Within DFT (r2SCAN), MoRh5 in Cmmm, orthorhombic is found to have an unscreened Drude plasma frequency ħω_p of 5.57 eV, a minimum Drude plasma frequency over polarization directions of 4.79 eV, a lowest bulk plasmon energy of 9.52 eV, a plasmonic FOM (−Re ε/Im ε) at 633 nm of 0.51, a solar absorptivity of the opaque material of 24 % and a light transmittance τ_v of a 10 nm layer of 7 %.
Within DFT (r2SCAN), V2RhIr5 in Amm2, orthorhombic is found to have an unscreened Drude plasma frequency ħω_p of 4.76 eV, a minimum Drude plasma frequency over polarization directions of 4.44 eV, a solar absorptivity of the opaque material of 34 %, a light transmittance τ_v of a 10 nm layer of 6 %, a hyperbolic spectral bandwidth Δ(ħω) of 0.00 eV and an average interband ε₂ between 800 and 2500 nm of 42.